First-principles data

When Br incorporated on the S sublattice (BrS) (next to 4 Ba and 2 La) in rhombohedral Ba5La3S8 (R-3m) (sublattice concentration 1/16) is calculated with HSEsol, the DOS near EF (about ±0.4 eV) is 0.305 states/eV per atom. When triclinic InAlGaNAs2 (P1) is calculated with DFT (r2SCAN), the DOS near EF (about ±0.4 eV) is 0.065 states/eV per atom. We ran MS-PBEl on Pb incorporated on the In sublattice (PbIn) (12-fold site) in orthorhombic Rh5In6 (Immm) (8.33% Pb doping) and found that its DOS near EF (about ±0.4 eV) is 0.431 states/eV per atom. When Ag incorporated on the Ru sublattice (AgRu) (site 11 of 11) in trigonal Ru11Rh3 (P3m1) (3.03% Ag doping) is calculated with DFT (r2SCAN), the DOS near EF (about ±0.4 eV) is 0.902 states/eV per atom. When B substituting for N (next to 1 Hf, 4 Nb and 1 Ti) in HfTi2NbN4 (P4mm) (1 in 16) is calculated with HSE03, the DOS near EF (about ±0.4 eV) is 0.334 states/eV per atom. When L12 Pt3In (Pm-3m) is calculated with rVV10, the DOS near EF (about ±0.4 eV) is 0.745 states/eV per atom. When Sc incorporated on the Y sublattice (ScY) in cubic Mg2YAu (F-43m) (sublattice concentration 1/8) is calculated with DFT (r2SCAN) (remark: doubtful: the k-mesh, or the interpolation on it, may be too coarse), the DOS near EF (about ±0.4 eV) is 0.458 states/eV per atom. When Ag8Sn (I4/mmm) is calculated with optB88-vdW (remark: doubtful), the DOS near EF (about ±0.4 eV) is 0.259 states/eV per atom. When a neutral vacant Y site (VY) in monoclinic Y2GaSnGe (P21/m) (30-site supercell) is calculated with DFT-PBEsol, the DOS near EF (about ±0.4 eV) is 0.587 states/eV per atom. We ran DFT-PBEsol on a neutral vacant Hf site (VHf) in tetragonal HfIrRhSn (I-4m2) (32-site supercell) (remark: doubtful) and found that its DOS near EF (about ±0.4 eV) is 0.329 states/eV per atom. We ran r²SCAN+rVV10 on a neutral vacant Mo site (VMo) (site 3 of 3) in orthorhombic TiMo3Te8 (Pmm2) (24-site supercell) and found that its DOS near EF (about ±0.4 eV) is 0.405 states/eV per atom. We ran vdW-DF-cx on PtTa2S6 (C2/m) and found that its DOS near EF (about ±0.4 eV) is 0.131 states/eV per atom. When rhombohedral CuNi2GeO6 (R3) is calculated with optPBE-vdW, the DOS near EF (about ±0.4 eV) is 0.438 states/eV per atom, the spin polarization near EF is -43.28 % and the largest atomic spin magnetic moment is 1.382 μ_B. When a neutral Sn-on-Pt antisite (site 4 of 4) in Pt9ZnSn2 (P4/mmm) (24-atom cell) is calculated with DFT-PBEsol, the DOS near EF (about ±0.4 eV) is 0.314 states/eV per atom. When Cd incorporated on the Al sublattice (CdAl) in monoclinic Ag2Zn3Al2 (C2/m) (sublattice concentration 1/8) is calculated with DFT-PBEsol, the DOS near EF (about ±0.4 eV) is 0.308 states/eV per atom. When S substituting for O in Ba2NiOsO6 (Fm-3m) (1 in 24) is calculated with hybrid DFT (HSE06) (remark: doubtful: the cells may be in different spin or electronic states, so their differences needn't come from the stated change), the DOS near EF (about ±0.4 eV) is 0.075 states/eV per atom. When C incorporated on the N sublattice (CN) (next to 1 Hf, 4 Ti and 1 Zr) in tetragonal HfZrTi3N5 (I4mm) (4% C doping) is calculated with DFT-PBEsol, the DOS near EF (about ±0.4 eV) is 0.398 states/eV per atom. We ran HISS on orthorhombic Fe3Ni4Ga (Fmmm) and found that its DOS near EF (about ±0.4 eV) is 0.309 states/eV per atom, its spin polarization near EF is -31.81 % and its largest atomic spin magnetic moment is 3.277 μ_B. When a neutral vacant Pd site (VPd) (next to 4 Ni and 8 Pd) in tetragonal Pd6NiAg (P4/mmm) (32-site supercell) is calculated with HSEsol, the DOS near EF (about ±0.4 eV) is 0.463 states/eV per atom, the spin polarization near EF is -49.42 %, the total spin moment ms of the cell is 12.15 μ_B and the largest atomic spin magnetic moment is 1.448 μ_B. We ran r²SCAN+SOC on orthorhombic NbPtGe (Pnma) and found that its DOS near EF (about ±0.4 eV) is 0.559 states/eV per atom. We ran DFT-PBEsol on a neutral vacant Pb site (VPb) (6-fold site) in rhombohedral Pb2AsI (R3m) (28-site supercell) and found that its DOS near EF (about ±0.4 eV) is 0.308 states/eV per atom. We ran DFT-PBEsol on orthorhombic RhIrPt2 (F222) and found that its DOS near EF (about ±0.4 eV) is 1.357 states/eV per atom, its shear modulus (VRH average) is 142.7 GPa, its E_VRH is 372.0 GPa, its RhPt3–RhIr3 mixing energy (I4/mmm endmembers as reference) is 30.28 meV per atom, its Poisson's ratio (Voigt–Reuss–Hill average) is 0.304 and its longitudinal sound speed in the polycrystalline material is 5.059 km/s. When Zr4FeRu3Co16 (P-43m) is calculated with SOGGA11, the DOS near EF (about ±0.4 eV) is 1.431 states/eV per atom, the spin polarization near EF is -46.34 % and the largest atomic spin magnetic moment is 2.790 μ_B. We ran hybrid DFT (HSE06) on a neutral Mo vacancy (site 1 of 5) in WMo11 (Immm) (24-atom cell) and found that its DOS near EF (about ±0.4 eV) is 0.532 states/eV per atom.